Calculated properties

- surface-bound Al(N(CH3)2)2Cl on NiAl(100) with aluminum termination: r²SCAN+rVV10//rev-vdW-DF2 (remark: the same calculation in rev-vdW-DF2 missed its lab check) adsorption energy, with more negative values meaning stronger binding -3.81 eV, formation energy relative to Al(s), CH4(g), NH3(g), HCl(g) and H2(g) -1.18 eV
- cubic gallium(III) antimonide (F-43m), Sb-site C at the 90° Ga-core Shockley partial, Burgers vector 1/6⟨112⟩, line along ⟨110⟩, glide plane (111), core structure: glide set, with the double-period reconstruction, one defect per 17.3 Å of line: r²SCAN (remark: this method missed its lab check in Si; includes the potential of a charged line, which depends on the cell) binding energy to the dislocation (positive = attractive) at a Fermi level 0.07 eV above the VBM 0.32 eV, binding energy to the dislocation (positive = attractive) at a Fermi level 0.37 eV above the VBM 0.20 eV